First-principles data

TiCdGa2 (space group No. 123); MS-PBEl; density of states within about 0.2 eV of the Fermi energy 0.361 states/eV per atom; Fermi-surface average of v_F 5.953 10⁵ m/s